Calculated properties

Q: What does r2SCAN meta-GGA give for Ti-site B in amorphous Ru50Ti50 (mean over sites) (remark: a learned potential made the glass)?
A: The Bader charge of B is -0.58 e, the B Bader volume is 10.5 Å³, the magnetic moment on B is 0 Bohr magnetons and the shortest interatomic distance from B is 2.23 Å.

Q: What does r2SCAN meta-GGA give for the (S_N + Mg_B) complex in c-BN (charge 0, atom: B with 3 N at 1.54 to 1.55 Å and 1 S at 1.78 Å, 1.8 Å from the defect)?
A: The ground-state Bader charge of B is 2.12 e and the change in B Bader charge relative to the perfect crystal is -0.07 e.

Task: estimate the r2SCAN meta-GGA result for one boron atom introduced into the amorphous TiN structure (in one cell, at the highest saddle of the easiest endless path, with nearby atoms N 1.37, Ti 2.05, Ti 2.07, Ti 2.14 Å away) (remark: a learned potential made the glass).
Answer: Bader charge on B 0.24 e, rough estimate of the partial volume of boron 7.8 Å³ and largest shift in a host atom's position (one nitrogen atom) 0.37 Å

Q: What does r2SCAN on r2SCAN+rVV10 geometries give for a B atom (bonded to 4 H, and to 3 Ru of the surface) of intact adsorbed BH3 on Ru(0001), with a full layer of H in fcc hollows (coverage 0.99 per nm²) (remark: a bond of the surface opens)?
A: The ground-state Bader charge of B is 1.36 e, the Bader charge of B with the core hole (hole charge included) is -0.28 e and the adsorbate's uptake of Bader electrons in response to core ionisation (overstates the charge transfer) is 0.85.